| formula | symmetry | theory | remark | result |
|---|---|---|---|---|
| AlGaCa2O5 | Ima2, #46 | HSE06 | - | energy of formation -2.79 eV per atom |
| Nb6TiSe13 | P63/m, #176 | r2SCAN+rVV10 | the magnetic order is undecided | net moment 0.00 μB per atom |